At the r2SCAN+rVV10 level, MoCl5 adsorbed on a full inhibitor layer of aniline (bound by aniline → C6H6N* + ½ H2; 3.5 per nm²) on W(110)-(2×1)-O (0.5 ML, threefold hollow sites) (1.70 nm² cell) (remark: the adsorbed precursor is ionized, so this holds only at about one per cell) shows a closest approach of the molecule's Cl to any inhibitor H atom of 2.69 angstrom, a vertical position of the precursor's Mo atom relative to the topmost non-hydrogen atom of the unperturbed layer, positive above of 3.1 angstrom and a net QTAIM (Bader) charge of the adsorbed species of -0.54 e.